compound	symmetry	system	functional	result
Ni	Fm-3m	(001) surface, 5.3 Å film	LDA	near-EF spin polarization -80.70 %; maximum local spin moment 0.740 μB
trigonal NbTaC	P3m1, #156	-	PET-OMAD-S (machine-learned potential)	bulk modulus K 210 GPa
monoclinic Al4GaP4As(010) surface	Cm, #8	5.9 Å film	MACE-MPA-0 (machine-learned potential)	surface energy σ 0.78 J/m^2
matlockite-type BaFBr	P4/nmm, #129	neutral missing F atom (VF), 24-atom cell, from the pure elements	SevenNet-0 (machine-learned potential)	ΔEf 4.88 eV